Compound & System & Functional & Remark & Result \\
\hline
(O$_{2}$)_i in a-InGaZnO$_{4}$ & averaged over sites bordering voids & HSE06 + transition-state theory with r2SCAN prefactors & a learned potential made the glass; not checked against measurements; it may sooner change its charge at most sites; a lower hop is often missed; one hop doesn't show how mobile it is & log₁₀(k/s⁻¹) of the lowest-barrier O$_{2}$ migration hop at 100 °C, q = 0 -16.2; log₁₀(k/s⁻¹) of the lowest-barrier O$_{2}$ migration hop at 250 °C, q = 0 -8.0; log₁₀(k/s⁻¹) of the lowest-barrier O$_{2}$ migration hop at 400 °C, q = 0 -3.5 \\
V_O in a-In-Ga-Zn-O (In:Ga:Zn = 2:1:3) & averaged over sites & DD-PBE0 + transition-state theory with r2SCAN prefactors & a learned potential made the glass; not checked against measurements; in r2SCAN it would probably ionise first at most sites; a larger cell would probably lower r2SCAN's barrier at most sites & log10 of the vacancy hop rate (s⁻¹), lowest-barrier hop, charge state 0, 250 °C -1.7; log10 of the vacancy hop rate (s⁻¹), lowest-barrier hop, charge state 0, 400 °C 1.7 \\
interstitial H in amorphous In2O3 (in cells of 150 atoms) & averaged over sites & HSE06 + transition-state theory with r2SCAN prefactors & a learned potential made the glass; not checked against measurements; in r2SCAN it would probably ionise first at most sites; a larger cell would probably lower r2SCAN's barrier at most sites & base-10 logarithm of the transition-state-theory rate (per second) of the lowest-barrier H hop between metal neighbors, q = -1, 100 °C 2.3; base-10 logarithm of the transition-state-theory rate (per second) of the lowest-barrier H hop between metal neighbors, q = -1, 250 °C 5.4; base-10 logarithm of the transition-state-theory rate (per second) of the lowest-barrier H hop between metal neighbors, q = -1, 400 °C 7.2 \\
interstitial oxygen in amorphous indium gallium oxide (In:Ga = 3:1) & averaged over sites & HSE06 + transition-state theory with r2SCAN prefactors & a learned potential made the glass; not checked against measurements; it may sooner change its charge at most sites; a lower hop is often missed & log10 k$_{hop}$, O-O bond passing to a different O pair via the lowest barrier, k in s⁻¹, q = 0, 100 °C -5.9; log10 k$_{hop}$, O-O bond passing to a different O pair via the lowest barrier, k in s⁻¹, q = 0, 250 °C -0.4; log10 k$_{hop}$, O-O bond passing to a different O pair via the lowest barrier, k in s⁻¹, q = 0, 400 °C 2.7 \\